First-principles data

We ran DFT-HSE06 on O vacancy near the amorphous ZrO$_{2}$/amorphous Al$_{2}$O$_{3}$ interface (site with 2 Al and 1 Zr neighbors in amorphous Al$_{2}$O$_{3}$, 1.1 Å away from interface 2) (remark: one site in one model; a metastable level; this method missed its lab check) and found that its ε(+1/0) − E$_{VBM}$, a-ZrO$_{2}$ is 3.69 eV, its energy from the +1/0 transition level up to the amorphous ZrO$_{2}$ CBM is 1.37 eV, its ε(+1/0) − E$_{VBM}$, a-Al$_{2}$O$_{3}$ is 3.33 eV and its energy from the +1/0 transition level up to the amorphous Al$_{2}$O$_{3}$ CBM is 2.11 eV.